Simulation summary

At the r²SCAN level, a defect pair of O substituting for S and Se substituting for S in molybdenite (molybdenum disulphide) in P6₃/mmc, No. 194 (2H polytype, at the measured lattice, charge 0, atom: Se with 3 Mo at 2.51 to 2.54 Å, 5 S at 3.12 to 3.23 Å and 1 O at 3.19 Å, part of the defect) shows a Bader charge of Se (ground state) of -0.42 e.